Simulation summary

Within r2SCAN on HSE06 geometries, a Ge_Al-H_i pair in AlN (charge +1, spin 1/2, about Cs symmetry, nucleus: N with 4 Al at 1.89 to 1.93 Å and 1 H at 2.10 Å, 2.1 Å from the atom with the most spin) (remark: this charge is never the stable one) is found to have a ¹⁴N quadrupole coupling constant e²qQ/h of 0.24 MHz and a N↑ − N↓ in the atom's Voronoi cell of 0.071 electrons.